## BiLa₃Te₃ (space group R3̄)
r²SCAN+rVV10 results
second-order elastic constant C11: 77.6 GPa
second-order elastic constant C12: 32.9 GPa
second-order elastic constant C13: 25.6 GPa
second-order elastic constant C33: 72.2 GPa
second-order elastic constant C44: 18.3 GPa
second-order elastic constant C14: 0.1 GPa

## PtRhSr₂ (space group Amm2)
r²SCAN results
rhodium 4d occupation number per atom: 8.8
EF-referenced center of mass of the occupied Rh 4d partial DOS: -1.75 eV
platinum 5d occupation number per atom: 9.3
EF-referenced center of mass of the occupied Pt 5d partial DOS: -3.06 eV